Calculated properties

Crystal; Symmetry; System; Functional; Result
Ca1 O8 V2 Zr1; #119; -; r2SCAN with HSE06 band edges; "p-type doping limit above the VBM 2.57 eV; EC − EF at the n-type dopability limit 0.42 eV"
scheelite-type KTcO4; I41/a; (101) surface, ending in K over O, from the bulk band edges; r2SCAN; CBM depth below vacuum 3.22 eV